Computed values

La2RuAgN (space group P4/mmm), 99Ru nuclear gamma resonance (NGR) spectrum / DFT (r2SCAN) / Ru Mössbauer shift δ (w.r.t. Ru metal) -0.03 mm/s / Ru quadrupole coupling constant -1.33 mm/s / main component V_zz of the EFG tensor at Ru -17.1 ×10²¹ V/m² / (V_xx − V_yy)/V_zz at the Ru site 0.00